First-principles data

optB88-vdW//rev-vdW-DF2 predicts that the reaction HI* → H* + I* on Mo(110) precovered with 10.7 F per nm² (1.12 nm² cell) (remark: the same calculation in rev-vdW-DF2 missed its lab check on clean surfaces' barriers; an adsorbed state may be short-lived; the layer has a lower arrangement that the search missed; the layer rearranges into a higher form than its reference, and a lower one may exist; the saddle is mainly another motion than the bond's breaking; the top lies below the separated reactants or products) has an activation energy (Ea) relative to the adsorbed reactant state of -0.01 eV.
HSE06 on r²SCAN geometries gives an In atom (neighbours O at 2.08, 2.21, 2.25, 2.26 and 2.53 Å; nearest metal Zn at 2.81 Å; 1.16 Å from the defect) with the most spin in its sphere at an O vacancy with one H 2.8 Å away (charge 0; as H on metal; the missing O was bonded to 2 In, 1 Ga and 1 Zn; the metals nearest to the vacant site are In at 1.2 Å, Zn at 1.9 Å, Ga at 2.5 Å, In at 3.2 Å and Zn at 3.4 Å) in amorphous oxide with a metal composition of In:Ga:Zn = 1:3:6 (remark: not checked against measurements; a learned potential made the glass; it may ionize in a larger cell; this method's Ga and In couplings were 30 to 70% too small in two measured radicals; the isotropic part lacks core polarization; this form is never the stable one in HSE06) a ¹¹⁵In hyperfine tensor average (Axx + Ayy + Azz)/3 of 4718 MHz, a smallest-magnitude principal value of the ¹¹⁵In hyperfine tensor of 4643 MHz, an A_mid(¹¹⁵In) (hyperfine principal value of intermediate magnitude) of 4644 MHz and a ¹¹⁵In hyperfine interaction along the principal axis of strongest coupling of 4865 MHz.
HISS gives Au_{Zn} in zinc-blende ZnSe in F-43m (total magnetic moment 1 μB for q = 0 and 0 μB for q = -1) (remark: such values missed their lab check) an E(q = 0, Req of q = -1) − E(q = 0, Req of q = 0) of 0.23 eV, a Huang–Rhys factor for lattice relaxation after the charge-state change -1 → 0, evaluated in charge state 0 of 16, an effective vibrational energy ħΩ of the charge 0 state along the 0/-1 configuration coordinate of 13 meV, an E(q = -1, Req of q = 0) − E(q = -1, Req of q = -1) of 0.26 eV, a Huang–Rhys factor for lattice relaxation after the charge-state change 0 → -1, evaluated in charge state -1 of 16 and an effective vibrational energy ħΩ of the charge -1 state along the 0/-1 configuration coordinate of 14 meV.
r²SCAN+rVV10 predicts that the removal of one surface atom as WS3(g) on initially unpassivated tungsten (110) surface with sulfur adsorbed to an areal density of 14.2 atoms/nm² (cell area 0.85 nm²) (remark: not checked against measurements; a rebuilt layer, which a real surface needn't reach; an upper bound) has a minimum removal energy over the sites sampled, any ligands coming from the surface of 2.46 eV.
HSE06 predicts that Ba_{Y} in trigonal YOF (using elemental reference phases for the atomic chemical potentials) (remark: a hybrid suits this metal reservoir poorly; not checked against measurements) has a formation energy for EF in the middle of the band gap of 3.63 eV, a most stable charge state with the Fermi level at midgap of -1 e, an energy of formation for net charge +3 with the electron chemical potential at the VBM of 3.07 eV, an energy of formation for net charge +2 with the electron chemical potential at the VBM of 3.39 eV, an energy of formation for net charge +1 with the electron chemical potential at the VBM of 4.09 eV and an energy of formation for net charge -1 with the electron chemical potential at the VBM of 6.95 eV.
r²SCAN predicts that an O atom (neighbours Zn at 1.88 Å (which has 4 O), Zn at 1.97 Å (3 O), Zn at 1.98 Å (4 O), Zn at 2.05 Å (4 O); 2.69 Å from the defect) at an O vacancy holding one H (charge -1; as H on metal; the missing O was bonded to 1 In, 1 Ga and 2 Zn; nearest metals Ga at 1.7 Å, Zn at 1.9 Å, In at 2.1 Å, Zn at 2.2 Å and Zn at 3.4 Å) in amorphous phase of InGaZnO4 (270 K/ps quench) (remark: such values missed their lab check; a learned potential made the glass; metals trap two of the electrons, and in HSE06 such forms are almost never as stable as charge +1) has a nuclear quadrupole coupling constant C_Q of ¹⁷O of 3.17 MHz and an EFG asymmetry parameter η of 0.17.
r²SCAN+rVV10 predicts that polar orthorhombic (Pca21) HfO2 with Ho on 12.5% of the cation sites and compensating vacancies on 3.12% of the O sites (stress-free, one quasi-random Hf28Ho4O62 cell) has a volume per cation of 33.86 Å³ and an average polar anion displacement relative to the fluorite structure of 0.243 Å.
rev-vdW-DF2//r²SCAN+rVV10 predicts that the reaction O-H* + Si(NMe2)4 → O-Si(NMe2)3* + HNMe2 (first ligand exchange) on hydroxylated α-Al2O3(0001), with 15.3 bridging OH per nm² (1.37 nm² cell) (remark: not checked against measurements) has an energy change on reactant adsorption (adsorbed minus separated) of -0.78 eV, an energy of the separated products relative to the separated reactants of -0.41 eV, a final-state energy with the by-product desorbed, referenced to the isolated reactants (best site found) of -0.49 eV, a pre-desorption reaction energy E_rxn (vs. separated reactants) of -0.86 eV and a volatile by-product desorption energy of 0.46 eV.
ωB97X-D3(BJ) gives the bimolecular oxidative-addition reaction between CoH(PF3)3(g) and Si2H6(g) producing CoH(SiH3)2(PF3)3(g) a Hirshfeld charge on Co in the product of -0.29 e.
PBEsol on HSE06 geometries gives N_{O}-C_{O} in baddeleyite (ZrO2) (charge +2, spin 1/2, on the O site with 3 Zr at a mean 2.09 Å and the O site with 3 Zr at a mean 2.09 Å, about C1 symmetry, nucleus: N with 1 C at 1.23 Å and 3 Zr at 2.28 to 2.66 Å, part of the defect, 1.23 Å from the atom with the most spin) an isotropic part of the nitrogen-14 hyperfine tensor of -1.31 MHz, a ¹⁴N anisotropic hyperfine constant b (A∥ = a + 2b) of 8.61 MHz, a quadrupolar coupling constant CQ for nitrogen-14 of 2.06 MHz and a site spin magnetisation (Voronoi-cell integration) of 0.186 electrons.
r²SCAN+rVV10 on rev-vdW-DF2 geometries gives an ordered monolayer of the thiol C12H26S (R-SH → RS* + ½ H2, R = dodecyl) on bare NiAl(110) (remark: not checked against measurements; a small difference, which magnifies errors) an energy change per molecule added on taking the packing density from 3.46 to 4.33 per nm² (negative if energy is released) of -1.8 eV.
LDA gives Ruddlesden-Popper Sr4Ti3O10 with 2 Pb for Sr in 2 formula units (lowest arrangement found, stress-free, space group P-1, the ideal Ruddlesden-Popper cell's axes a ≤ b) (remark: the same calculation in PBEsol on the r2SCAN+rVV10 structure missed its lab check) an electronic contribution to the permittivity along a of 6.45, an ε∞ along b of 6.33 and a high-frequency dielectric constant along c of 6.22.